Calculated properties

RPBE ΔSCF on r²SCAN+rVV10 geometries gives a surface Pt atom (bonded to 9 Pt, and to N of the adsorbate; 0.2 Å above the adsorbate-free surface's top heavy atom; one of 2 alike) beside intact adsorbed Hf(NMe2)4 on bare Pt(111) (coverage 0.94 per nm²) (remark: its lab check passed, but had no case like this) a Pt 4f7/2 binding energy (referenced to the Fermi level, calibrated to one measured line) of 71.51 eV and a ΔEB(Pt 4f7/2) relative to the substrate line of 0.45 eV.